Calculated properties

RPBE-D3//r2SCAN+rVV10 predicts that atomic O adsorbed on 4H-SiC(000-1), with one H on each top C atom (coverage 1.02 per nm², reacted: OH (with H from the surface, on C)) (remark: not checked against measurements; other products may be lower) has a ΔE_ads, reactive, from the gas phase (exothermic < 0) of -3.86 eV.

RPBE-D3//r2SCAN+rVV10 predicts that atomic H adsorbed on α-cristobalite SiO2(101) with 4.9 Si-H per nm² (coverage 0.61 per nm², reacted: H2 (with H from the surface, unbound)) (remark: not checked against measurements; other products may be lower) has a ΔE_ads, reactive, from the gas phase (exothermic < 0) of -0.49 eV.

r2SCAN+rVV10 gives SiMe3F adsorbed on bare C54-TiSi2(001) (coverage 0.64 per nm², reacted: split into SiC3H9 (on Si and Ti) and F (on Ti), 1 Si-F bond opened) (remark: not checked against measurements; the thin slab distorts; the surface is metastable, as it has a lower form; other products may be lower) a ΔE_ads, reactive, from the gas phase (exothermic < 0) of -1.33 eV.

RPBE-D3//r2SCAN+rVV10 gives GaMe3 adsorbed on bare α-MoO3(010) (coverage 0.77 per nm², reacted: split into GaCH3 (on O) and C2H6 (unbound), 2 Ga-C bonds opened and 1 C-C bond formed) (remark: not checked against measurements; electrons probably enter the slab's conduction band, so it's sensitive to the cell and method; other products may be lower) a ΔE_ads, reactive, from the gas phase (exothermic < 0) of -1.61 eV.

rev-vdW-DF2 gives GeCl4 adsorbed on the bare (110) facet of W (coverage 0.88 per nm², reacted: split into GeCl (on W) and 3 × Cl (on W), 3 Ge-Cl bonds opened) (remark: the same calculation in r2SCAN+rVV10 missed its lab check) a ΔE_ads, reactive, from the gas phase (exothermic < 0) of -6.51 eV.

HSE06-D3//r2SCAN+rVV10 predicts that AlMe3 adsorbed on Si(111), with one Cl on each top Si atom (coverage 0.87 per nm², reacted: split into AlC2H6Cl (with Cl from the surface, unbound) and CH3 (on Si), 1 Al-C bond opened) (remark: not checked against measurements; counts from the monomer, though the vapour can be largely dimers; other products may be lower) has a ΔE_ads, reactive, from the gas phase (exothermic < 0) of -1.50 eV.

HSE06-D3//r2SCAN+rVV10 gives atomic O adsorbed on fluorinated α-Al2O3(0001), with 15.3 bridging F per nm² (coverage 0.73 per nm², reacted: OF (with F from the surface, on Al)) (remark: not checked against measurements; other products may be lower) a ΔE_ads, reactive, from the gas phase (exothermic < 0) of -0.05 eV.

r2SCAN+rVV10 gives Zn(iPr)2 adsorbed on bare Cu(111) (coverage 0.67 per nm², reacted: split into ZnC3H7 (on Cu) and C3H7 (on Cu), 1 Zn-C bond opened) (remark: this method missed its lab check; other products may be lower) a ΔE_ads, reactive, from the gas phase (exothermic < 0) of -1.61 eV.

RPBE-D3//r2SCAN+rVV10 predicts that adsorbed GeH4 on a bare β-Ga2O3 (010) surface (coverage 0.73 per nm², reacted: split into GeH3 (on O) and H (on Ga), 1 Ge-H bond opened) (remark: not checked against measurements; the surface is metastable, as it has a lower form; other products may be lower) has a ΔE_ads, reactive, from the gas phase (exothermic < 0) of -1.35 eV.

ωB97M-V//r2SCAN+rVV10 gives the HF/AlN(10-10) adsorption system with a bare substrate (coverage 1.08 per nm², reacted: split into F (on Al) and H (on N), 1 F-H bond opened) (remark: not checked against measurements) a ΔE_ads, reactive, from the gas phase (exothermic < 0) of -3.62 eV.

r2SCAN+rVV10 gives CF2 adsorbed on bare Co(0001) (coverage 1.19 per nm², reacted: split into CF (on Co) and F (on Co), 1 C-F bond opened) (remark: this method missed its lab check; other products may be lower) a ΔE_ads, reactive, from the gas phase (exothermic < 0) of -3.82 eV.

rev-vdW-DF2//r2SCAN+rVV10 gives acetic acid adsorbed on bare bixbyite Y2O3(111) (coverage 0.52 per nm², reacted: split into C2H3O2 (on Y) and H (on O), 1 O-H bond opened) (remark: other products may be lower) a ΔE_ads, reactive, from the gas phase (exothermic < 0) of -3.15 eV.

RPBE-D3//r2SCAN+rVV10 gives the BCl3/GaN(10-10) adsorption system with a bare substrate (coverage 1.01 per nm², reacted: split into BCl2 (on N) and Cl (on Ga), 1 B-Cl bond opened) (remark: not checked against measurements; other products may be lower) a ΔE_ads, reactive, from the gas phase (exothermic < 0) of -2.88 eV.

r2SCAN+rVV10 predicts that 2,2,6,6-tetramethyl-3,5-heptanedione (enol) adsorbed on bare Cu2O(111) (coverage 0.81 per nm², reacted: split into C11H19O2 (on Cu) and H (on O), 1 O-H bond opened) (remark: other products may be lower) has a ΔE_ads, reactive, from the gas phase (exothermic < 0) of -1.79 eV.

ωB97M-V//r2SCAN+rVV10 predicts that AlMe2(OiPr) adsorbed on Si0.5Ge0.5(100)-(2×1), with one H on each dimer atom (coverage 0.82 per nm², reacted: its O on 1 Si, its Al on 1 Ge, inserted into a surface bond, and in the surface 1 Ge-Si bond opened) (remark: not checked against measurements; one random arrangement of the alloy; counts from the monomer, though the vapour can be largely dimers; other products may be lower) has a ΔE_ads, reactive, from the gas phase (exothermic < 0) of -1.35 eV.

HSE06-D3//r2SCAN+rVV10 gives SiH2I2 adsorbed on the amorphous InGaZnO4 surface carrying 6.9 OH per square nanometre (coverage 0.86 per nm², reacted: split into SiH2 (on O), I (on Zn) and I (on In), 2 I-Si bonds opened) (remark: not checked against measurements; one small patch, and a learned potential made the glass; the surface is metastable, as it has a lower form; other products may be lower) a ΔE_ads, reactive, from the gas phase (exothermic < 0) of -3.92 eV.

ωB97M-V//r2SCAN+rVV10 predicts that NF3/Ge(100)-(2×1)-Cl (one Cl bonded to each dimer atom) (coverage 0.78 per nm², reacted: split into NF2 (on Ge) and F (on Ge), 1 F-N bond opened) (remark: not checked against measurements; other products may be lower) has a ΔE_ads, reactive, from the gas phase (exothermic < 0) of -1.43 eV.

r2SCAN+rVV10 predicts that the H2O/monoclinic HfO2(001) adsorption system, bare surface (coverage 0.95 per nm², reacted: split into OH (on Hf) and H (on O), 1 O-H bond opened) (remark: the surface is metastable, as it has a lower form; other products may be lower) has a ΔE_ads, reactive, from the gas phase (exothermic < 0) of -2.58 eV.

rev-vdW-DF2 gives H2O2 on unpassivated CoSi2(111), Si-Co-Si trilayer-terminated (coverage 0.91 per nm², reacted: split into OH (on Si) and OH (on Co and Si), 1 O-O bond opened) (remark: not checked against measurements; other products may be lower) a ΔE_ads, reactive, from the gas phase (exothermic < 0) of -5.15 eV.

HSE06-D3//r2SCAN+rVV10 predicts that OH adsorbed on β-Si3N4(0001) with 6.0 OH and 6.0 NH per nm² (coverage 0.67 per nm², reacted: OH2 (with H from the surface, unbound)) (remark: not checked against measurements; the surface is metastable, as it has a lower form; other products may be lower) has a ΔE_ads, reactive, from the gas phase (exothermic < 0) of -0.51 eV.

RPBE-D3//r2SCAN+rVV10 gives AlMe3 adsorbed on bare rutile GeO2(110) (coverage 0.93 per nm², reacted: split into AlCH3 (on O) and 2 × CH3 (on Ge), 2 Al-C bonds opened) (remark: not checked against measurements; depends on the slab's thickness; counts from the monomer, though the vapour can be largely dimers; other products may be lower) a ΔE_ads, reactive, from the gas phase (exothermic < 0) of -3.28 eV.

vdW-DF2 predicts that MoOCl4 adsorbed on Ir(111), with a quarter layer of O in fcc hollows (2×2) (coverage 0.98 per nm², reacted: split into MoOCl3 (on Ir and O) and Cl (on Ir), 1 Mo-Cl bond opened) (remark: not checked against measurements; other products may be lower) has a ΔE_ads, reactive, from the gas phase (exothermic < 0) of -1.93 eV.

HSE06-D3//r2SCAN+rVV10 gives XeF2 adsorbed on hydroxylated hexagonal La2O3(0001) with 10.0 OH per nm² (coverage 0.83 per nm², reacted: split into Xe (unbound) and 2 × F (on La), 2 Xe-F bonds opened) (remark: not checked against measurements; one of several forms of this termination; the surface is metastable, as it has a lower form; other products may be lower) a ΔE_ads, reactive, from the gas phase (exothermic < 0) of -4.74 eV.

rev-vdW-DF2 gives TiN(111) with 1 ML O on the next N sites, H on 1/3 of the O, and adsorbed HBr (coverage 1.08 per nm², reacted: split into Br (unbound) and H (on O), 1 Br-H bond opened) (remark: not checked against measurements; an idealized termination; other products may be lower) a ΔE_ads, reactive, from the gas phase (exothermic < 0) of -0.64 eV.